| compound | space group | case | method | remark | result |
|---|---|---|---|---|---|
| Na2ZnSi3O8 | P21 | wavelength: 193, thickness: 2000, diameter: 80, bias: 5, gap: HSE06, bands: semilocal, hole mobility: 0.27 | a photodiode's simulation (drift-diffusion from r2SCAN and HSE06, with an input set by hand) | with an input set by hand | photodiode cut-off frequency 1.60 GHz; quantum efficiency under 193 nm illumination 99 %; bandwidth-efficiency product (BEP) 1.59 GHz; photocurrent density at saturation 51.1 A/cm² |
| Mg2GeO4 | Fd-3m | wavelength: 193, thickness: 1200, diameter: 40, bias: 3, gap: HSE06, bands: semilocal, shift: 1 | a photodiode's simulation (drift-diffusion from r2SCAN and HSE06, with an input set by hand) | with an input set by hand | photodiode cut-off frequency 21.25 GHz; quantum efficiency under 193 nm illumination 100 %; bandwidth-efficiency product (BEP) 21.21 GHz; photocurrent density at saturation 3475.4 A/cm² |
| orthorhombic tetraindium tritelluride | Pnnm | - | a photodiode's simulation (drift-diffusion, with HSE06's gap and AMSET on r2SCAN's bands) | - | photodiode cut-off frequency 6.63 GHz; bandwidth-efficiency product (BEP) 6.63 GHz; photocurrent density at saturation 889.9 A/cm²; quantum efficiency under 670 nm illumination 100 % |
| orthorhombic SrSCl | Immm | - | a photodiode's simulation (drift-diffusion, with HSE06's gap and AMSET on r2SCAN's bands) | - | photodiode cut-off frequency 0.27 GHz; bandwidth-efficiency product (BEP) 0.01 GHz; photocurrent density at saturation 33.3 A/cm²; quantum efficiency under 355 nm illumination 3 % |
| hexagonal perovskite Ba3MgSb2O9 | - | wavelength: 213, thickness: 1200, diameter: 40, bias: 3, gap: HSE06, bands: semilocal, electron mobility: 200 | a photodiode's simulation (drift-diffusion from r2SCAN and HSE06, with an input set by hand) | with an input set by hand | photodiode cut-off frequency 13.0271 GHz; quantum efficiency under 213 nm illumination 100 %; bandwidth-efficiency product (BEP) 13.03 GHz; photocurrent density at saturation 3452.5 A/cm² |
| Ca3SbN | Pm-3m | - | a photodiode's simulation (drift-diffusion, with HSE06's gap and AMSET on r2SCAN's bands) | - | photodiode cut-off frequency 4.86 GHz; bandwidth-efficiency product (BEP) 4.86 GHz; photocurrent density at saturation 355.4 A/cm²; quantum efficiency under 355 nm illumination 100 % |
| HfGeO4 | I41/a | - | a photodiode's simulation (drift-diffusion, with HSE06's gap and AMSET on r2SCAN's bands) | for evenly absorbed light, since the calculation absorbs none | photodiode cut-off frequency 1.25 GHz; photocurrent density at saturation 489.6 A/cm² |
| zinc-blende cadmium monosulfide | - | - | a photodiode's simulation (drift-diffusion, with HSE06's gap and carriers and r2SCAN's spectrum) | for evenly absorbed light, since the calculation absorbs none | photodiode cut-off frequency 2.09 GHz; photocurrent density at saturation 289.2 A/cm² |
| monoclinic magnesium aluminum oxide Mg3Al14O24 | Cm | - | a photodiode's simulation (drift-diffusion, with HSE06's gap and AMSET on r2SCAN's bands) | for evenly absorbed light, since the calculation absorbs none | photodiode cut-off frequency 0.61 GHz; photocurrent density at saturation 148.9 A/cm² |
| triclinic Ba3Si2B6O16 | P-1 | - | a photodiode's simulation (drift-diffusion, with HSE06's gap and AMSET on r2SCAN's bands) | for evenly absorbed light, since the calculation absorbs none | photodiode cut-off frequency 0.94 GHz; photocurrent density at saturation 846.0 A/cm² |